Crystal, Space group, Case, Functional, Remark, Result
Co3Fe (11-20), "P-6m2, hexagonal", slab thickness = 6.1 Å, PBEsol, doubtful, spin polarization ratio near the Fermi energy -62.09 %
BeGeAs2, P3m1, -, PET-MAD-S 1.6 (machine-learned potential), -, C44 37.38 GPa; Poisson's ratio (Voigt–Reuss–Hill average) 0.217; polycrystalline longitudinal elastic wave velocity vl 5.215 km/s; transverse acoustic velocity vT in polycrystalline form 3.135 km/s; θD from the mean sound velocity 380.0 K
Zn2SrN2 (11-20), "P-3m1, trigonal", slab thickness = 5.4 Å, PBE+D3, doubtful: it includes the strain energy of another functional's geometry, surface energy γ 1.45 J/m^2
CdTi2, "I4/mmm, tetragonal", -, LDA, -, density of states within about 0.2 eV of the Fermi energy 0.687 states/eV per atom; average electron speed at the Fermi level 2.661 10⁵ m/s
rock-salt HfN, Fm-3m, "(110) surface, 4.8 Å film", PET-MAD-S 1.6 (machine-learned potential), -, surface energy γ 2.96 J/m^2
CeTiS2, R-3m, "(11-20) surface, 3.7 Å film", PBEsol, -, surface energy γ 1.11 J/m^2
Mo4Ta (110), "I4/m, tetragonal", slab thickness = 5.0 Å, LDA, -, mean NN distance 2.529 Å; height difference between the highest and lowest nuclei in the film 3.613 Å; minimum atomic pair distance r_min 2.498 Å
ilmenite-type zinc metatitanate (0001), -, slab thickness = 4.7 Å, TPSS, -, EA 3.00 eV